Q: What does PBEsol on r²SCAN+rVV10 geometries give for the 8-formula-unit perovskite BaTiO$_3$ cell containing 1 Y and 1 Ta in place of Ti atoms (stress-free monoclinic Cm phase, most stable ordering found, pseudocubic frame with a ≤ b ≤ c) (remark: not checked against measurements)?
A: The mean Born dynamical charge of tantalum in the a direction is 7.74 e, the average Born dynamical charge of Ta along b is 7.74 e, the mean tantalum Born dynamical charge along c is 6.66 e, the mean Born dynamical charge of yttrium in the a direction is 4.98 e, the average Born dynamical charge of Y along b is 4.98 e and the mean yttrium Born dynamical charge along c is 4.77 e.

Task: estimate the PBEsol on r²SCAN+rVV10 geometries result for the 8-formula-unit perovskite SrTiO$_3$ cell containing 1 Sc and 1 Ta in place of Ti atoms (most stable configuration found, fully relaxed, P1 symmetry, pseudocubic a ≤ b ≤ c) (remark: not checked against measurements; functionals give different space groups).
Answer: mean Born dynamical charge of tantalum in the a direction 7.95 e, average Born dynamical charge of Ta along b 7.95 e, mean tantalum Born dynamical charge along c 6.82 e, mean Born dynamical charge of scandium in the a direction 5.16 e, average Born dynamical charge of Sc along b 5.16 e and mean scandium Born dynamical charge along c 4.78 e

Q: What does PBEsol on r²SCAN+rVV10 geometries give for rutile-type TiO$_2$ with 1 Al and 1 Ta substituted on the Ti sublattice per 8-formula-unit cell (most stable candidate in the search, (101) layer of P1 symmetry locked in plane to the MoO$_2$ lattice, rutile prototype axes) (remark: not checked against measurements; for one orientation of the dopants)?
A: The mean Born dynamical charge of tantalum in the a direction is 6.43 e, the average Born dynamical charge of Ta along b is 6.54 e, the mean tantalum Born dynamical charge along c is 8.49 e, the mean Born dynamical charge of oxygen in the a direction is -2.52 e, the average Born dynamical charge of O along b is -2.65 e and the mean oxygen Born dynamical charge along c is -3.35 e.

Q: What does PBEsol on r²SCAN+rVV10 geometries give for anatase TiO2 with 1 Y for Ti and 1 Ta for Ti in 16 formula units (lowest arrangement found, stress-free, space group P1, the ideal anatase cell's axes a ≤ b) (remark: not checked against measurements)?
A: The mean Born dynamical charge of tantalum in the a direction is 7.34 e, the average Born dynamical charge of Ta along b is 7.01 e, the mean tantalum Born dynamical charge along c is 6.95 e, the mean Born dynamical charge of oxygen in the a direction is -3.12 e, the average Born dynamical charge of O along b is -3.14 e and the mean oxygen Born dynamical charge along c is -2.75 e.

Task: estimate the PBEsol on r²SCAN+rVV10 geometries result for anatase TiO$_2$ co-doped with 1 Sc and 1 Ta on Ti sites per 8 formula units (stress-free P$\bar{4}$2m cell, most stable atomic arrangement found, axes from the ideal anatase unit cell (a ≤ b)) (remark: not checked against measurements).
Answer: mean Born dynamical charge of tantalum in the a direction 6.07 e, average Born dynamical charge of Ta along b 6.07 e, mean tantalum Born dynamical charge along c 6.97 e, mean Born dynamical charge of oxygen in the a direction -3.13 e, average Born dynamical charge of O along b -3.13 e and mean oxygen Born dynamical charge along c -2.74 e

Q: What does PBEsol on r²SCAN+rVV10 geometries give for rutile-type TiO$_2$ with 1 Gd and 1 Ta substituted on the Ti sublattice per 8-formula-unit cell (most stable configuration found, cell and ions fully relaxed, P1 symmetry, ideal rutile axes (a ≤ b)) (remark: not checked against measurements)?
A: The mean Born dynamical charge of tantalum in the a direction is 6.76 e, the average Born dynamical charge of Ta along b is 6.99 e, the mean tantalum Born dynamical charge along c is 8.48 e, the mean Born dynamical charge of oxygen in the a direction is -2.81 e, the average Born dynamical charge of O along b is -2.80 e and the mean oxygen Born dynamical charge along c is -3.40 e.

Q: What does PBEsol on r²SCAN+rVV10 geometries give for anatase TiO$_2$ co-doped with 2 In and 2 Ta on Ti sites per 8 formula units (stress-free P$\bar{1}$ cell, most stable atomic arrangement found, axes from the ideal anatase unit cell (a ≤ b)) (remark: not checked against measurements)?
A: The mean Born dynamical charge of tantalum in the a direction is 5.84 e, the average Born dynamical charge of Ta along b is 5.54 e, the mean tantalum Born dynamical charge along c is 6.37 e, the mean Born dynamical charge of oxygen in the a direction is -2.77 e, the average Born dynamical charge of O along b is -2.72 e and the mean oxygen Born dynamical charge along c is -2.53 e.

Q: What does PBEsol on r²SCAN+rVV10 geometries give for anatase TiO$_2$ co-doped with 1 Er and 1 Ta on Ti sites per 8 formula units (relaxed to zero stress, lowest-energy configuration sampled, SG P1, axes as in ideal anatase, a ≤ b) (remark: not checked against measurements)?
A: The mean Born dynamical charge of tantalum in the a direction is 8.74 e, the average Born dynamical charge of Ta along b is 7.19 e, the mean tantalum Born dynamical charge along c is 6.96 e, the mean Born dynamical charge of oxygen in the a direction is -3.15 e, the average Born dynamical charge of O along b is -3.04 e and the mean oxygen Born dynamical charge along c is -2.68 e.